Simulation summary

r²SCAN gives AgIrF6 (space group R-3) a Wulff shape elongation of 1.18, an equilibrium crystal shape (ECS) flatness of 1, a largest {hkl} Wulff area fraction of 100 %, an area-averaged γ of the equilibrium crystal shape (ECS) of 0.13 J m-2, an E_form (5 nm NP) of -1.589 eV/atom and a sphericity of the equilibrium crystal shape of 0.801.
r2SCAN+rVV10 predicts that orthorhombic HfTaGe (space group Pnma, #62) has a Wulff shape elongation of 1, an equilibrium crystal shape (ECS) flatness of 1.042, a largest {hkl} Wulff area fraction of 30 %, an area-averaged γ of the equilibrium crystal shape (ECS) of 2.56 J m-2, an E_form (5 nm NP) of -0.303 eV/atom and a sphericity of the equilibrium crystal shape of 0.95.
r²SCAN predicts that tetragonal Pm4HgSe3 (space group I4/mmm, #139) has a Wulff shape elongation of 1.02, an equilibrium crystal shape (ECS) flatness of 1, an area-averaged γ of the equilibrium crystal shape (ECS) of 0.67 J m-2, an E_form (5 nm NP) of -1.584 eV/atom and a {001} Wulff area fraction of 32.8 %.
r²SCAN gives Ga2HfO5 (space group Cmcm) a Wulff shape elongation of 1.08, an equilibrium crystal shape (ECS) flatness of 1.16, a largest {hkl} Wulff area fraction of 52 %, an area-averaged γ of the equilibrium crystal shape (ECS) of 1.09 J m-2, an E_form (5 nm NP) of -2.530 eV/atom and a sphericity of the equilibrium crystal shape of 0.878.
r²SCAN gives orthorhombic LaPtSi2 (space group Cmcm, #63) a Wulff shape elongation of 1.07, an equilibrium crystal shape (ECS) flatness of 1.014, a largest {hkl} Wulff area fraction of 23 %, an area-averaged γ of the equilibrium crystal shape (ECS) of 1.31 J m-2, an E_form (5 nm NP) of -0.902 eV/atom and a sphericity of the equilibrium crystal shape of 0.97.
r²SCAN predicts that tetragonal MnNi4 (space group I4/m, #87) has a Wulff shape elongation of 1.01, an equilibrium crystal shape (ECS) flatness of 1, an area-averaged γ of the equilibrium crystal shape (ECS) of 2.146 J m-2, an E_form (5 nm NP) of 0.081 eV/atom and a sphericity of the equilibrium crystal shape of 0.94.
r2SCAN+U predicts that thortveitite-type manganese pyroarsenate has a Wulff shape elongation of 1.165, an equilibrium crystal shape (ECS) flatness of 1.15, a largest {hkl} Wulff area fraction of 50 %, an area-averaged γ of the equilibrium crystal shape (ECS) of 0.67 J m-2, an E_form (5 nm NP) of -1.681 eV/atom and a sphericity of the equilibrium crystal shape of 0.89.
r²SCAN predicts that cubic Zn2Ge3O8 (space group P4332, #212) has a Wulff shape elongation of 1, an equilibrium crystal shape (ECS) flatness of 1, an area-averaged γ of the equilibrium crystal shape (ECS) of 1.17 J m-2, an E_form (5 nm NP) of -1.679 eV/atom and a sphericity of the equilibrium crystal shape of 0.95.
r²SCAN gives tetragonal MnPt8 (space group I4/mmm, #139) a Wulff shape elongation of 1.05, an equilibrium crystal shape (ECS) flatness of 1, a largest {hkl} Wulff area fraction of 63.8 %, an area-averaged γ of the equilibrium crystal shape (ECS) of 1.81 J m-2, an E_form (5 nm NP) of -0.022 eV/atom and a sphericity of the equilibrium crystal shape of 0.92.
r2SCAN+rVV10 predicts that rhombohedral LiZr2(AsO4)3 (space group R-3c, #167) has a Wulff shape elongation of 1, an equilibrium crystal shape (ECS) flatness of 1.178, a largest {hkl} Wulff area fraction of 79 %, an area-averaged γ of the equilibrium crystal shape (ECS) of 0.81 J m-2, an E_form (5 nm NP) of -2.172 eV/atom and a sphericity of the equilibrium crystal shape of 0.86.
r2SCAN+rVV10 predicts that orthorhombic LaIr2B2 (space group Fddd, #70) has a Wulff shape elongation of 1.12, an equilibrium crystal shape (ECS) flatness of 1.126, a largest {hkl} Wulff area fraction of 49 %, an area-averaged γ of the equilibrium crystal shape (ECS) of 1.85 J m-2, an E_form (5 nm NP) of -0.603 eV/atom and a sphericity of the equilibrium crystal shape of 0.94.
r2SCAN+rVV10 gives monoclinic Sc5SiTe5 (space group C2/m, #12) a Wulff shape elongation of 1.13, an equilibrium crystal shape (ECS) flatness of 1.1, a largest {hkl} Wulff area fraction of 36 %, an area-averaged γ of the equilibrium crystal shape (ECS) of 0.61 J m-2, an E_form (5 nm NP) of -1.162 eV/atom and a sphericity of the equilibrium crystal shape of 0.83.